First-principles data

1. (100)-oriented Cs2NiCl5 surface in I4mm, film 10.8 angstroms in thickness: HISS electron affinity 5.91 eV
2. (10-11)-oriented HfAuN surface in R-3m, film 12.1 angstroms in thickness: HISS (remark: doubtful: the cells may differ in a second way, such as a distortion that only some of them made, so their differences needn't come from the stated change) electron affinity 4.25 eV
3. (010)-oriented Ga5AlN3Sb3 surface in Cm, film 11.1 angstroms in thickness: r2SCAN electron affinity 3.91 eV
4. Bi2OSF2 in Pmc21, (110) surface, 3.4 Å film: HSE06 electron affinity 3.75 eV
5. (100)-oriented Cd3SnSe4 surface in I-42m, film 9.4 angstroms in thickness: N12 electron affinity 4.79 eV
6. VN in I41md, (110) surface, 7.5 Å film: PBEsol electron affinity 3.13 eV
7. CaSnO3 in R-3, (10-11) surface, 4.5 Å film: HISS+SOC electron affinity 1.41 eV
8. (001)-oriented In2Se surface in C2/m, film 12.2 angstroms in thickness: HSE06 electron affinity 3.73 eV
9. (100)-oriented Sr2HfTe4 surface in Pbam, film 8.2 angstroms in thickness: LDA electron affinity 3.83 eV
10. (010)-oriented ordered Cs0.5K0.5C surface in Pnma, film 11.7 angstroms in thickness: HISS electron affinity 0.65 eV
11. (010)-oriented ordered Cd0.4Hg0.2Zn0.4S surface in Cm, film 4.0 angstroms in thickness: PBEsol electron affinity 3.84 eV
12. (100)-oriented KAg3Te2 surface in C2/m, film 15.7 angstroms in thickness: PBEsol electron affinity 3.72 eV
13. ZrS2 in R-3m, 2D sheet, 1 layer thick: LDA electron affinity 5.53 eV
14. (11-20)-oriented ordered KPbAs0.5Sb0.5 surface in P3m1, film 6.6 angstroms in thickness: r2SCAN electron affinity 2.96 eV
15. (11-20)-oriented Y2LuScO6 surface in P-6m2, film 5.4 angstroms in thickness: HSE06 electron affinity 1.47 eV
16. Cu2SnBr6 in R-3, 2D sheet, 3-layer: LDA electron affinity 5.71 eV